Simulation summary

NiPt3 (Imm2, #44) by r2SCAN → NN Ni–Pt separation 2.67 Å, shortest Pt–Pt distance 2.71 Å